(010) Ti₂TaAl₃ surface (Cmmm), 11.9 Å thin film by r²SCAN+SOC → vacuum work function 3.98 eV
(100) SrCu₂AsSb surface (P4/nmm), 8.8 Å thin film by LDA → vacuum work function 4.30 eV
Pd₂AuBi, thin (110)-oriented layer, ~9 Å thick by HSE06 → vacuum work function 4.64 eV
Ta₂Al, thin (101)-oriented layer, ~10 Å thick by GGA-PBEsol → vacuum work function 4.26 eV
(001) LaGa₃ surface (C2/m), 13.9 Å thin film by r²SCAN+D4 → vacuum work function 3.88 eV
TaW₃, thin (010)-oriented layer, ~9 Å slab cut parallel to the {110} planes of the cubic parent structure by HSE06 → vacuum work function 4.79 eV
(110) BaCaZn surface (I4mm), 13.6 Å thin film by vdW-DF3-opt2 → vacuum work function 2.86 eV
ZrNiAuAl, thin (101̄0)-oriented layer, ~11 Å thick by rev-vdW-DF2 → vacuum work function 4.10 eV
(0001) Pd₃NiSb₈ surface (R3̄), 3.7 Å thin film by LDA (remark: doubtful) → vacuum work function 4.55 eV
(101̄0) Cu₃Sn surface (P6₃/mmc), 4.8 Å thin film by HISS → vacuum work function 4.44 eV
(101) La₂Sb surface (P4/nmm), 12.3 Å thin film by HSE03 → vacuum work function 2.53 eV
(101) CaY₂Zn₂ surface (P4/mbm), 11.8 Å thin film by HSE06 → vacuum work function 3.04 eV